Relaxed structures from a DFT study of interstitial N near the interface of SiO2 on Si3N4

They can include metastable forms and reference structures, such as a clean host or a free molecule. Learned potentials proposed many of the starting structures, and made any amorphous part.

A periodic cell (H22N163O150Si194, net moment 1 μB), relaxed in HSE06:
529
Lattice="11.3 11.3 0 -11.3 11.3 0 0.0291 0.0511 25.4063" pbc="T T T"
O 6.311 10.142 0.135
Si 6.873 8.622 0.249
Si -4.426 8.661 0.237
O -4.991 10.181 0.155
N 1.792 6.476 0.342
Si 3.222 9.723 0.294
Si -8.082 9.768 0.329
O -0.796 10.612 0.324
O 10.495 10.591 0.335
O -2.289 5.92 0.36
N -0.585 7.89 0.413
O -2.26 17.176 0.356
N 1.803 17.799 0.355
N -0.569 19.174 0.442
Si -1.654 2.268 0.693
Si -1.68 13.56 0.712
O 5.007 5.917 0.803
N -7.101 8.4 0.809
N 4.199 8.365 0.813
O 5.002 17.254 0.78
O -0.203 2.96 0.946
N 1.681 9.268 0.864
N 1.683 20.594 0.897
O -0.233 14.263 0.959
Si 1.167 2.035 1.072
N 3.783 11.144 1.067
N -7.516 11.174 1.122
Si 1.141 13.345 1.069
Si -5.159 16.095 1.098
Si 6.13 16.126 1.065
N -2.994 3.112 1.275
Si 3.49 3.842 1.346
Si -5.785 10.931 1.309
Si 5.514 10.915 1.272
N -3.007 14.403 1.325
Si 3.481 15.149 1.309
Si -1.286 6.64 1.402
Si -1.278 17.913 1.411
N 6.272 12.347 1.599
N -5.026 12.352 1.662
O -8.736 13.855 1.702
O 2.556 13.862 1.662
N 5.094 14.832 1.698
N -4.663 7.987 1.819
N 6.631 7.969 1.837
N -2.038 12.178 1.846
N 9.272 12.192 1.829
N -6.203 14.821 1.752
Si -0.677 11.139 1.885
Si 10.625 11.142 1.89
N -0.093 5.531 2
Si 1.531 6.147 1.967
N -0.085 16.813 2.016
Si 1.529 17.449 1.972
Si -3.52 12.908 2.116
Si 7.778 12.913 2.059
N 0.685 0.894 2.223
N 0.673 12.199 2.222
N 2.718 4.977 2.346
N 2.722 16.276 2.326
N -4.186 5.302 2.415
Si -6.26 8.433 2.37
Si 5.036 8.424 2.377
N -4.18 16.589 2.442
Si 1.307 9.201 2.56
Si 1.309 20.511 2.59
Si 5.52 13.472 2.694
Si -3.264 3.91 2.782
N -0.312 9.778 2.844
N -6.087 10.066 2.817
N 5.204 10.067 2.791
Si -5.774 13.47 2.762
Si -3.261 15.203 2.836
Si -3.9 6.942 2.942
N -2.145 7.129 2.892
H -1.025 9.062 2.931
Si -7.533 11.033 2.913
Si 3.753 11.03 2.86
N -2.144 18.4 2.902
N -0.314 21.088 2.865
Si -3.9 18.228 2.958
H -1.022 20.369 2.955
N 1.483 7.555 3.074
N 1.471 18.857 3.082
Si -0.319 4.635 3.449
N 7.073 13.864 3.389
H 3.625 6.902 3.475
N -8.908 10.193 3.532
N 2.38 10.199 3.49
N -4.217 13.859 3.456
Si -0.314 15.918 3.468
H 3.631 18.194 3.46
N 4.302 12.58 3.596
N 0.873 3.438 3.745
N -1.81 3.866 3.72
N -6.892 7.497 3.677
N 4.412 7.493 3.694
N -6.983 12.574 3.669
N 0.883 14.725 3.737
Si 0.714 1.704 3.836
Si 0.704 12.997 3.836
N -1.8 15.141 3.762
Si 2.386 15.543 3.831
Si 2.379 4.249 3.857
H -1.57 1.871 4.099
H -1.57 13.181 4.124
N -0.829 1.286 4.449
Si -1.644 6.739 4.53
N -0.835 12.587 4.474
Si -1.644 17.999 4.538
N -0.139 6.014 4.638
N -4.474 7.393 4.568
N 6.832 7.369 4.586
N 2.419 5.677 4.738
Si 1.346 6.928 4.721
N 2.421 16.972 4.71
N -0.134 17.289 4.655
Si 1.345 18.22 4.72
N 1.964 12.443 4.893
N -9.339 12.451 4.918
N 3.422 3.53 5.009
N 3.441 14.829 4.972
N -2.857 5.571 5.106
Si -6.056 7.219 5.148
Si -9.4 10.725 5.115
Si 1.891 10.719 5.083
Si -7.775 13.168 5.134
Si 3.529 13.165 5.07
N -2.862 16.835 5.128
Si 5.249 7.196 5.162
H 7.435 13.759 5.162
H -3.888 13.737 5.304
Si -2.267 4.031 5.435
Si -2.267 15.303 5.485
N 0.323 10.414 5.667
N 0.334 21.713 5.677
N -2.046 7.804 5.84
Si -1.022 11.619 5.812
Si 10.29 11.603 5.774
N -2.034 19.06 5.844
Si -3.517 6.862 5.91
N 8.081 14.006 5.922
Si 3.317 16.292 5.935
Si -3.512 18.134 5.928
Si 3.306 4.994 5.97
N 4.875 5.653 6.029
N -3.219 13.996 6.036
N 4.873 16.975 5.998
N 1.851 7.703 6.211
N 3.09 10.13 6.194
H 5.599 10.675 6.238
N 1.865 18.996 6.202
N -8.228 10.15 6.263
N -2.385 10.703 6.34
N 8.933 10.662 6.255
H -0.454 5.005 6.358
H -0.45 16.276 6.409
H -5.747 10.675 6.498
N -1.125 4.299 6.634
N -6.234 8.28 6.55
N 5.067 8.268 6.553
N 4.21 12.817 6.627
N -7.123 12.84 6.717
N -1.126 15.573 6.681
Si -7.944 8.521 6.799
Si 3.357 8.52 6.783
Si -2.017 9.092 6.911
Si 4.351 11.106 6.86
Si -2.003 20.368 6.88
Si -7.031 11.137 7.015
N -0.58 0.842 7.318
N 2.287 16.459 7.338
N 2.271 5.175 7.375
N -4.296 6.568 7.385
Si 0.367 10.624 7.371
N -0.554 12.13 7.353
Si -5.498 16.557 7.444
Si 5.802 16.576 7.404
N -4.297 17.846 7.401
Si 0.346 21.934 7.384
Si 7.478 13.78 7.505
Si -3.797 13.771 7.643
N 6.079 14.846 7.59
Si 1.82 6.801 7.742
N 7.697 9.153 7.726
Si 8.001 10.883 7.727
N -5.215 14.832 7.706
Si 1.83 18.078 7.723
Si 6.33 8.127 7.849
N -3.594 9.165 7.797
N 6.815 12.149 7.848
Si -4.975 8.143 7.855
Si -3.288 10.9 7.852
N -0.551 20.576 7.936
N -0.546 9.288 7.956
N -4.488 12.163 8.001
Si 4.703 13.839 8.013
N 1.665 11.481 8.104
Si -6.625 13.853 8.128
Si -1.056 3.789 8.225
N -9.69 11.501 8.167
N 0.572 3.149 8.265
N 3.163 7.695 8.317
N 0.613 14.428 8.263
Si -1.029 15.052 8.269
N 3.16 18.975 8.319
Si 0.509 1.488 8.423
Si 0.566 12.766 8.425
N -2.385 2.712 8.483
Si 1.938 4.062 8.624
N 4.294 10.787 8.58
N -2.326 13.952 8.614
Si 1.978 15.352 8.596
N -7.109 10.85 8.743
N 4.894 5.535 8.846
N 3.301 14.382 8.83
N 4.921 16.834 8.827
N 0.571 6.97 8.939
N -8.056 14.386 8.899
N 0.567 18.233 8.899
N 8.862 11.165 9.187
Si 5.698 11.647 9.164
Si 0.238 8.621 9.306
Si 2.688 10.89 9.32
N -2.409 11.175 9.323
Si -5.656 11.674 9.285
Si 0.219 19.878 9.278
Si 4.293 7.012 9.429
Si 4.289 18.292 9.429
N -5.71 8.147 9.454
N 5.621 8.131 9.46
Si -8.74 10.957 9.464
N -1.102 4.862 9.56
Si 9.376 12.768 9.579
N 5.158 13.152 9.613
N -1.094 16.169 9.564
H -6.041 16.283 9.612
H 5.283 16.263 9.579
N 1.71 9.544 9.849
Si -1.789 12.738 9.753
N -6.238 13.161 9.755
N 1.66 20.827 9.874
N -0.248 1.282 9.978
H -1.989 4.922 10.037
N -0.086 12.543 10.036
N 1.663 4.842 10.142
N 1.728 16.153 10.098
Si 0.21 5.756 10.18
H -1.804 15.931 10.242
Si 0.245 17.024 10.167
N 6.455 10.644 10.281
Si 3.652 13.572 10.334
N -4.854 10.655 10.352
Si -7.79 13.59 10.438
N 2.637 12.175 10.545
Si 8.033 11.18 10.677
N -8.94 12.278 10.699
Si -5.513 9.134 10.84
Si 5.876 9.128 10.832
Si -3.268 11.193 10.788
H -2.504 7.107 10.938
N -0.399 8.734 10.904
N -0.446 19.944 10.852
N 3.837 6.484 11.014
N 8.394 12.885 10.963
N 3.848 17.74 11.014
H -2.55 18.291 10.999
N -2.721 12.862 11.177
Si 2.873 5.034 11.324
Si 1.044 12.204 11.282
Si 2.903 16.272 11.319
Si 0.582 0.849 11.388
Si 1.176 9.254 11.454
Si 1.106 20.48 11.458
Si -1.363 7.575 11.741
N 3.588 14.687 11.671
N -7.733 14.788 11.716
Si -1.374 18.792 11.719
N -0.171 6.287 11.809
N -0.165 17.525 11.795
O -4.382 8.685 11.943
O 7.06 8.75 11.91
N -6.944 9.11 11.879
N 4.482 9.14 11.902
O 0.225 14.595 12.108
N 8.681 10.786 12.244
Si 3.753 7.617 12.303
N -10.483 10.643 12.267
N 0.994 10.745 12.255
Si 3.687 18.868 12.296
N 2.028 8.038 12.387
N -2.837 10.755 12.404
N 1.968 19.275 12.404
Si 9.007 12.505 12.493
N 0.739 13.467 12.507
N -0.585 1.607 12.61
O 2.185 5.444 12.749
O 2.198 16.681 12.743
Si -2.62 12.43 12.81
Si 1.115 6.646 12.903
Si 1.089 17.861 12.916
Si 7.442 9.928 13.009
N 6.083 11.048 13.031
O -5.753 15.909 13.015
Si -4.099 9.866 13.052
N -5.454 10.973 13.061
O 5.316 15.907 13.075
N -1.822 8.128 13.297
Si -6.894 10.122 13.318
Si 4.63 10.201 13.299
Si 4.238 14.682 13.321
Si -6.962 14.828 13.297
N -1.742 19.428 13.267
O -8.221 11.008 13.541
O 3.299 11.093 13.499
H -1.152 20.222 13.485
H -1.276 8.941 13.565
O 7.926 12.998 13.639
N -6.747 6.985 13.745
N 4.648 7.005 13.73
O -3.83 13.068 13.672
O -6.406 13.373 13.668
O 5.202 13.457 13.738
Si -9.782 10.678 13.815
Si 1.75 10.721 13.784
O -1.383 12.629 13.802
Si -5.438 5.857 13.945
O -3.973 6.631 13.86
Si -5.322 17.185 13.925
O -3.877 17.986 13.874
Si -5.227 12.364 14.013
Si 6.424 12.437 13.975
Si 0.119 13.07 14.092
Si 0.035 1.875 14.155
O 1.119 3.06 14.207
O 0.791 6.895 14.482
Si -3.034 7.844 14.482
O 3.037 14.751 14.5
O 0.726 18.102 14.494
Si -2.911 19.179 14.489
O -10.498 11.834 14.645
O 1.032 11.86 14.628
O 3.46 3.869 14.66
N -3.936 9.314 14.662
O 1.506 9.412 14.665
N 7.56 9.392 14.65
O 1.279 20.654 14.681
N -6.651 9.444 14.907
N 4.848 9.507 14.88
O -1.106 2.173 15.24
Si -6.931 7.817 15.239
Si 4.513 7.881 15.215
Si 2.147 3.307 15.446
Si 1.521 8.001 15.436
N 0.217 14.152 15.381
O -5.122 16.436 15.359
O 6.094 16.395 15.367
O -5.193 11.71 15.504
O 6.394 11.784 15.475
Si 1.386 19.249 15.456
Si -5.209 10.061 15.633
Si 6.277 10.148 15.635
Si 1.95 14.5 15.733
O 3.039 7.594 15.787
O 2.899 18.828 15.797
O -2.301 7.676 15.913
O -2.147 18.97 15.9
O -8.93 13.178 16.238
O -5.822 7.322 16.336
O 5.631 7.395 16.31
O 1.413 4.353 16.484
O 2.46 13.137 16.496
Si -5.082 5.925 16.744
O 1.706 15.812 16.705
Si -4.966 17.279 16.723
Si -1.092 1.967 16.838
Si -0.633 13.581 16.845
O -0.913 5.753 16.854
O 0.828 8.19 16.872
O -2.234 13.298 16.927
O -0.794 17.028 16.939
O 0.766 19.493 16.925
Si -2.111 6.764 17.231
O -5.244 9.813 17.234
O 6.125 9.936 17.249
O 8.728 12.792 17.198
Si -1.99 18.075 17.238
O 0.078 0.965 17.3
O 0.115 12.236 17.342
O -3.472 17.408 17.334
Si 0.111 4.652 17.44
O -3.595 6.096 17.367
Si -9.616 12.176 17.371
O -9.346 10.548 17.468
Si 1.71 12.107 17.547
O -0.795 3.339 17.602
O 1.993 10.494 17.555
Si 0.362 16.119 17.619
O 5.375 16.371 17.779
O -5.808 16.485 17.802
O -0.323 14.702 17.953
Si 1.233 9.162 18.117
Si 1.21 20.531 18.112
O -4.188 11.922 18.213
Si -3.157 13.145 18.277
O -6.635 14.18 18.375
Si -5.334 10.833 18.492
O 4.64 14.043 18.452
O -4.014 14.514 18.49
O -1.713 7.502 18.633
Si 5.828 10.726 18.64
Si 7.944 13.06 18.573
O 7.229 14.514 18.594
O -1.662 18.846 18.638
O -0.188 9.62 18.738
O -6.748 11.587 18.665
O 6.827 11.956 18.735
O -8.992 12.823 18.72
Si -5.453 15.224 18.73
O 4.383 11.421 18.841
Si 5.756 15.171 18.774
O -0.202 21.007 18.753
O 0.531 5.103 18.917
O 2.243 12.733 18.946
O 0.698 16.754 19.045
Si -7.431 12.977 19.1
O 2.112 8.303 19.192
Si 3.825 12.89 19.247
O 2.093 19.708 19.227
Si -1.333 8.807 19.539
O -2.187 12.774 19.518
Si -1.325 20.156 19.551
O 9.014 12.804 19.745
O -2.718 9.585 19.762
O 8.566 9.593 19.796
O 6.042 9.785 19.947
O -5.192 10.008 19.884
O 3.876 6.516 20.223
O -5.473 15.891 20.198
O 5.742 15.924 20.198
O 3.878 17.921 20.245
Si 0.738 4.941 20.507
Si 2.538 7.409 20.492
Si 2.565 18.844 20.542
Si 0.825 16.41 20.621
O 1.85 3.781 20.695
O -7.36 13.387 20.659
O 1.891 15.191 20.737
Si -3.893 9.915 20.835
O 3.96 13.424 20.765
O 1.345 6.39 20.949
Si 7.37 9.827 20.877
Si 4.888 5.567 21.087
O -0.715 8.717 21.053
Si -2.247 12.331 21.077
Si 4.869 16.942 21.101
O 1.43 17.829 21.148
O -0.699 20.041 21.058
O -0.64 4.516 21.3
Si 8.945 12.28 21.271
O -0.577 15.955 21.344
O -3.564 11.412 21.413
Si 3.139 3.213 21.492
O 7.643 11.311 21.521
O -1.008 11.369 21.493
Si 3.161 14.588 21.549
O 10.215 11.35 21.623
O 2.895 8.418 21.719
O -8.344 8.578 21.738
O -2.245 13.765 21.834
O 4.02 4.496 21.945
O 5.816 6.497 22
O -5.455 6.563 21.971
O 7.279 8.69 22.024
O -4.048 8.789 21.997
O 4.026 15.884 22.002
Si -0.451 9.969 22.09
O 8.956 13.691 22.071
Si -0.469 21.252 22.145
O 1.134 10.239 22.32
O -10.198 10.284 22.372
Si -1.231 14.889 22.42
Si -1.265 3.542 22.476
O -8.654 13.738 22.795
O 2.659 13.813 22.847
Si 6.823 7.384 22.889
Si -4.47 7.464 22.868
Si 2.191 9.186 22.945
O -0.024 2.684 23.034
Si -9.095 9.271 22.983
O -0.014 14.007 22.99
O -3.187 6.554 23.286
O -3.192 17.781 23.296
O -1.159 9.532 23.476
O -1.168 20.752 23.509
Si 1.414 2.934 23.684
O -1.987 4.358 23.675
O 1.474 4.611 23.743
Si 1.392 14.273 23.697
O -2.011 15.589 23.66
O 1.266 8.144 23.78
O 1.432 15.952 23.769
O 1.311 19.493 23.81
O 3.686 6.535 24.018
O 3.217 9.811 24.048
O 3.674 17.88 24.007
O -8.086 9.909 24.089
Si -2.966 5.404 24.424
N -5.188 7.831 24.382
N 6.12 7.774 24.402
Si -2.96 16.645 24.439
Si 2.546 5.499 24.589
Si 2.539 16.837 24.582
H -1.742 1.831 24.729
H -1.778 13.136 24.744
O 1.526 1.895 24.922
O 1.474 13.208 24.914
O -4.376 4.804 25.003
O -4.369 16.06 25.035
Si -6.59 7.201 25.127
Si 4.714 7.157 25.144
Si -1.335 9.302 25.064
Si -1.339 20.567 25.1
O 3.357 4.236 25.203
O 3.355 15.565 25.172
O -2.857 8.923 25.325
Si 1.072 7.994 25.371
O 8.447 8.874 25.37
Si 1.088 19.319 25.396
